DFT results

When a pair made of substitutional Hf on the Ga site and H at an interstitial site in β-Ga$_2$O$_3$ (space group C2/m) (q = 0, 6-coordinate Ga site, point group Cs) is calculated with RPBE at r2SCAN's lattice, the mean distance from H to 2 Ga neighbours (for the defect's H, 80-site cell, one k-point) is 1.825 Å.
When PF$_3$(ads) on P-precovered Rh(111) with an P areal density of 5.1 × 10^14 cm⁻² (slab area 1.57 × 10⁻¹⁴ cm² per cell) is calculated with RPBE//rev-vdW-DF2 (remark: the same calculation in rev-vdW-DF2 missed its lab check on clean surfaces; the surface itself rearranges), the adsorption energy (negative if bound) is -0.64 eV.
We ran r2SCAN + Landauer transport on C impurity atom in an interstitial site of the asymmetric 33.6° Σ33 ($\bar{2}$ $\bar{1}$3 5)/($\bar{3}$ $\bar{3}$ 2) GB in bcc Mo (number 72 of 76 candidate sites, most stable first, ranked by a machine-learned force field, solute areal density 0.72 nm⁻²) (remark: this method missed its lab check on pure metals' clean boundaries) and found that its specific resistance added to the clean boundary's is 0.030 fΩ m², its specific resistance is 0.868 fΩ m², its mean electron reflection probability (incident from the (-2 -13 5) grain) is 51.7 %, its mean electron reflection probability (incident from the (-3 -3 2) grain) is 51.0 % and its Landauer conductance per area is 0.5911 ×10¹⁵ S/m².
We ran DFT (r2SCAN) on an O atom (bonded to 2 Ga and 1 Zn; to 1 In, 1 Ga and 1 Zn without the defect; 2.76 Å from the defect) at interstitial H (charge -1; as a hydroxyl; nearest metals Zn at 2.3 Å, Ga at 2.3 Å, In at 2.6 Å, Ga at 2.7 Å and Ga at 3.2 Å) in amorphous InGaZnO4 (remark: such values missed their lab check; a learned potential made the glass; it may ionize in a larger cell; metals trap two of the electrons, and in HSE06 such forms are almost never as stable as charge +1; includes a lasting rearrangement of the glass) and found that its quadrupole coupling C_Q of ¹⁷O is 4.71 MHz and its field-gradient asymmetry η is 0.59.